orthorhombic indium(II) selenide (space group Pmmn) by r²SCAN+rVV10 -> occupation n_5s per In atom 1.2, occupied In 5s band centre relative to E$_{F}$ -5.59 eV, occupation n_5p per In atom 1.6, occupation n_4p per Se atom 4.5, occupied Se 4p band centre relative to E$_{F}$ -3.39 eV